Computed values

1. Al$_2$O$_3$ (alumina) in Pna2$_1$: HSE06 magnetization M 0.00 μB per atom
2. AcTaO4 in Cmc21: r2SCAN+rVV10 formation enthalpy -3.58 eV atom⁻¹